Calculated properties

[hybrid DFT (HSE06)] Ba2AuS3 (space group C2/m), Bi substituting for Au, 1 in 5: average DOS within approximately ±0.4 eV of the Fermi level = 0.093 states/eV per atom